compound  case  method  remark  forward reaction barrier [eV]
near-interface trivalent silicon (two Si back bonds, one O back bond), HfO2/SiO2 bilayer on Si(001)  0.5 Å into the Si from interface 4, the lower (001) face of Si against SiO2, total charge 0, reaction: Si• + H2 → Si-H + H  HISS  one path at one site in one model; the released atom ends up bonded, not free; the same calculation in HSE06 missed its lab check  1.01